Simulation summary

## Cd4SSe2Te [R3m], neutral Cd vacancy (next to 3 S and 1 Se), 32-atom cell, from the pure elements
WC results
remark: doubtful: it includes the strain energy of another functional's geometry
formation energy E_f: 3.21 eV

## Al6 Cu2 Ni1 Pt1 [#8], (010) surface plane, d_slab = 4.1 Å
PBEsol results
average DOS within approximately ±0.2 eV of the Fermi level: 0.524 states/eV per atom

## CsHBr2 [I4/mcm]
r²SCAN results
bulk modulus B: 11 GPa

## Sn2O3 [R-3]
HSE06 results
theoretical band-gap energy: 3.17 eV

## Al2 Hg1 O6 Sn1 [#148]
SCAN+rVV10 results
effective mass of electrons: 0.32 m₀

## Ca2NH [R-3m], (11-20) surface, 10.6 Å film
r²SCAN results
E_vac − E_VBM: 2.94 eV

## Br3 In1 Mg1 [#62]
vdW-DF3-opt1 results
theoretical widest band gap in the vicinity of the Fermi level: 2.017 eV
theoretical gap between the highest occupied and lowest unoccupied levels: 2.017 eV

## Al2 Ir2 Ni1 Ru3 [#123]
SevenNet-0 (machine-learned potential) results
remark: without LO-TO splitting
highest optical phonon frequency at Γ: 351 cm^-1

## Sc2CoGa [Fm-3m], neutral Sc-on-Ga antisite, 32-atom cell
r2SCAN+rVV10 results
remark: not the ground state
spin polarization ratio near the Fermi energy: -5.78 %
total spin moment ms of the cell: 6.443 μB
largest local magnetic moment (spin contribution): 1.631 μB

## La2 Mg1 Y1 [#12], neutral Mg antisite on the Y site, relative to the pure elements, supercell of 32 atoms
r2SCAN+SOC results
remark: doubtful: it includes the strain energy of another functional's geometry
formation energy E_f: 0.14 eV

## Hf3O [P6322], F substituting for O, 1 in 6
LDA results
remark: doubtful: it includes the strain energy of another functional's geometry
substitution energy: 2.49 eV

## Mo1 O8 Ti1 V2 [#71], (001) surface plane, d_slab = 9.8 Å
PBEsol results
surface energy σ: 0.58 J/m2

## Sc1 Zn2 Zr1 [#225], (110) surface plane, d_slab = 7.0 Å
HSE12s+SOC results
remark: doubtful: it includes the strain energy of another functional's geometry
surface energy σ: 1.58 J/m2

## B3 N2 P1 [#21], S at the N position (site 3 of 3), 1 of 8 replaced
r²SCAN results
substitution energy: 3.76 eV

## Pd2 Se6 Te1 [#162], (11-20) surface plane, d_slab = 6.7 Å
PBEsol results
CBM depth below vacuum: 4.65 eV

## Hf3Zr2TaN6 [P3m1], neutral Hf vacancy (site 3 of 3), 48-atom cell
r²SCAN results
average DOS within approximately ±0.4 eV of the Fermi level: 0.236 states/eV per atom